DFT results

amorphous InGaZnO4 generated with a cooling rate of 3 K/ps, Ga atom (bonded to 4 O; 2.94 Å from the defect) at interstitial H (charge +1; as a hydroxyl; nearest metals Zn at 2.4 Å, In at 2.6 Å, In at 2.7 Å, In at 2.8 Å and In at 2.8 Å) by DFT (r2SCAN) (remark: such values missed their lab check; a learned potential made the glass) -> quadrupole coupling C_Q of ⁷¹Ga -9.8 MHz, field-gradient asymmetry η 0.80